Computed values

hydroxylated α-Al2O3(0001), with 15.3 bridging OH per nm², intact adsorbed RuCp2, coverage 0.73 per nm²
functional: r2SCAN on r2SCAN+rVV10 geometries
shift of the vacuum level by the adsorbate (relative to the adsorbate-free surface): 0.06 eV

(2×1)-reconstructed Si(100) surface with one Si–OH and one Si–H per dimer, all Si–OH on the same side of the row, reacted SF4 (split into F2S (with no bond to the surface) and 2 × F (on Si)), coverage 0.85 per nm²
functional: r2SCAN on r2SCAN+rVV10 geometries
remark: the surface is metastable, as it has a lower form; other products may be lower
shift of the vacuum level by the adsorbate (relative to the adsorbate-free surface): 0.29 eV

clean β-Si3N4(10-10) surface, intact adsorbed H2S, coverage 0.76 per nm²
functional: r2SCAN on r2SCAN+rVV10 geometries
shift of the vacuum level by the adsorbate (relative to the adsorbate-free surface): -1.11 eV

Cl-covered α-cristobalite SiO2(101) (Cl coverage = 4.9 nm⁻²), reacted O3 (turned into ClO3 (with Cl from the slab, on Si)), coverage 0.61 per nm²
functional: r2SCAN on r2SCAN+rVV10 geometries
remark: other products may be lower
shift of the vacuum level by the adsorbate (relative to the adsorbate-free surface): 0.04 eV